Calculated properties

Formula  Case  Functional  Remark  Result
amorphous In-Zn oxide (In:Zn = 1:2)  48 Zn atoms, defect-free, quenched sample 5  LAK on r²SCAN geometries  such values missed their lab check; a learned potential made the glass  all-site mean magnitude of C_Q (eQV_zz/h) for ⁶⁷Zn 19.7 MHz; magnitude of the ⁶⁷Zn quadrupole coupling constant C_Q averaged over the 42 atoms with 4 O nearest neighbors 19.9 MHz; magnitude of the ⁶⁷Zn quadrupole coupling constant C_Q averaged over the 6 atoms with 5 O nearest neighbors 18.3 MHz
amorphous In-Zn oxide (In:Zn = 5:1)  12 Zn atoms, defect-free, quenched sample 4  r²SCAN with semicore states  such values missed their lab check; a learned potential made the glass  all-site mean magnitude of C_Q (eQV_zz/h) for ⁶⁷Zn 24.1 MHz; magnitude of the ⁶⁷Zn quadrupole coupling constant C_Q averaged over the 8 atoms with 4 O nearest neighbors 26.3 MHz; magnitude of the ⁶⁷Zn quadrupole coupling constant C_Q averaged over the 4 atoms with 5 O nearest neighbors 19.8 MHz
a-In–Ga–Zn–O with cation ratio In:Ga:Zn = 5:1:3  24 Zn atoms, quenched sample no. 6, free of defects  r²SCAN with semicore states  such values missed their lab check; a learned potential made the glass  all-site mean magnitude of C_Q (eQV_zz/h) for ⁶⁷Zn 20.4 MHz; magnitude of the ⁶⁷Zn quadrupole coupling constant C_Q averaged over the 16 atoms with 4 O nearest neighbors 23.0 MHz; magnitude of the ⁶⁷Zn quadrupole coupling constant C_Q averaged over the 8 atoms with 5 O nearest neighbors 15.1 MHz